First-principles data

NbPd15Sn4 in P4/mmm by r²SCAN -> calculated band gap with SOC 0.00 eV
Sn3SeS3 in Cmcm by r²SCAN+rVV10 -> calculated band gap with SOC 0.00 eV
WRhPdPt in P4mm by r²SCAN -> calculated band gap with SOC 0.00 eV
ordered Hf0.5Zr0.5Mn2 in R3m by r²SCAN -> calculated band gap with SOC 0.00 eV
HfRuIr6 in P4/mmm by r²SCAN -> calculated band gap with SOC 0.00 eV
SnNb6S8 in P-3 by HSE -> calculated band gap with SOC 0.00 eV
CaPd2Sb2 in I4/mmm by r²SCAN -> calculated band gap with SOC 0.00 eV
V2Pd5Au5 in P-1 by r²SCAN -> calculated band gap with SOC 0.00 eV
Ti2TaPd3 in Cmmm by r²SCAN -> calculated band gap with SOC 0.00 eV
Ni2IrSb in P4/mmm by HSE -> calculated band gap with SOC 0.00 eV
BaMg2Ir2 in I4/mmm by r²SCAN -> calculated band gap with SOC 0.00 eV
Hf3NbS8 in R-3m by r²SCAN+rVV10 -> calculated band gap with SOC 0.00 eV
Ag14AuAs in Amm2 by r²SCAN -> calculated band gap with SOC 0.00 eV
Y3Pd2Sn3 in Cmcm by r²SCAN -> calculated band gap with SOC 0.00 eV
K2Pd2NpSe4 in C2/m by r²SCAN+rVV10 -> calculated band gap with SOC 0.00 eV
ZrSnS2 in R-3m by HSE -> calculated band gap with SOC 0.00 eV
TeSeF in P-1 by r²SCAN+rVV10 -> calculated band gap with SOC 0.00 eV
NaBa4Bi3O12 in Im-3m by HSE -> calculated band gap with SOC 2.13 eV
Ag2InSnCl8 in P2/m by r²SCAN+rVV10 -> calculated band gap with SOC 0.00 eV
EuYb2SbBr3 in P4/mmm by r²SCAN+rVV10 -> calculated band gap with SOC 0.00 eV
Rb4La3PaTe8 in R-3m by r²SCAN+rVV10 -> calculated band gap with SOC 0.00 eV
Zr3Co8Ir in R3m by r²SCAN -> calculated band gap with SOC 0.00 eV
Ba4La3YTe8 in R-3m by HSE -> calculated band gap with SOC 0.00 eV
FrHPo in Amm2 by r²SCAN+rVV10 -> calculated band gap with SOC 0.00 eV
Eu2O2Te in I4/mmm by r²SCAN -> calculated band gap with SOC 0.00 eV
LaPt2GaAl in P4/nmm by r²SCAN -> calculated band gap with SOC 0.00 eV
Ni4Au in I4/m by r²SCAN -> calculated band gap with SOC 0.00 eV
Mg4Rh5Ir in P4/mmm by r²SCAN -> calculated band gap with SOC 0.00 eV
FePt2 in Cmcm by r²SCAN -> calculated band gap with SOC 0.00 eV
Ba2AuTe3 in Cmcm by HSE -> calculated band gap with SOC 0.00 eV
Y4SnTe2S in Imma by r²SCAN+rVV10 -> calculated band gap with SOC 0.00 eV
TiWB3 in Cmcm by r²SCAN -> calculated band gap with SOC 0.00 eV